When an arsenic-for-selenium substitution (As_Se) (2-fold site) in PtTeSe4 in No. 12 (sublattice concentration 1/24) is calculated with HSE06+D3(BJ) (remark: doubtful: it includes the strain energy of another functional's geometry), the substitution energy is 0.1 eV. We ran MS0 on Al2SeSTe in No. 9 and found that its volume is 28 Å³ per atom. When the (11-20) surface of PdPbF6 in R-3m (3.7 Å film) is calculated with HSE12s, the electron affinity is 6.1 eV. We ran HSE06 on RhPt2ZnO6 in Cmmm and found that its density of states within about 0.4 eV of the Fermi level is 0.096 states/eV per atom and its spin polarisation near the Fermi level is -61.44 %. When Hf3Co in No. 63 is calculated with r2SCAN-L, the density of states within about 0.4 eV of the Fermi level is 1.175 states/eV per atom. We ran HSEsol on V3Sn in P4/mmm and found that its density of states within about 0.4 eV of the Fermi level is 0.654 states/eV per atom. We ran LDA on the (110) surface of CaPb in P4/mmm (20.1 Å film) and found that its density of states within about 0.2 eV of the Fermi level is 0.503 states/eV per atom. When a zirconium-for-vanadium substitution (Zr_V) in Sc2VNi9 in No. 123 (sublattice concentration 1/4) is calculated with r²SCAN, the density of states within about 0.4 eV of the Fermi level is 0.730 states/eV per atom. We ran LDA on the (10-10) YNi2In surface in No. 194 (11.3 Å thick film) and found that its work function is 3.7 eV. We ran r2SCAN+D3(BJ)+SOC on a neutral sulfur-site vacancy (V_S) (site 5 of 5) in HfTi4S10 in No. 164 (45-atom host supercell, chemical potentials taken from the elemental phases) (remark: doubtful: it includes the strain energy of another functional's geometry) and found that its formation energy is 4.1 eV. We ran r²SCAN on a (0001)-oriented film of Mg3YCu3 (thickness: approx. 9 Å, indexing: ordered cell, substitution: Li for outermost Mg) and found that its density of states within about 0.2 eV of the Fermi level is 0.523 states/eV per atom. We ran r²SCAN on Sc4FeCoSi2Ge2 in Cm and found that its density is 5.024 g/cm³, its mean distance to the nearest neighbour is 2.480 Å, its lattice constant a is 9.892 Å, its lattice constant b is 3.964 Å, its lattice constant c is 9.534 Å and its β of the conventional cell is 118.7 °. When a neutral interstitial hydrogen atom (H_i) in Zn3Se2Te in No. 156 (48-atom supercell) is calculated with r²SCAN, the largest shift of a host atom is 0.324 Å. When Ti4W4C5 in R3m is calculated with r²SCAN, the lattice constant a is 6.027 Å and the lattice constant c is 14.75 Å. We ran N12 on rhombohedral BaTiO3 (remark: doubtful) and found that its hole mass (harmonic mean over directions) is 1.642 m_e. When the (1 0 0) LaIr2GeSi surface in No. 107 (8.3 Å thick film) is calculated with HISS, the theoretical band gap is 0.0 eV.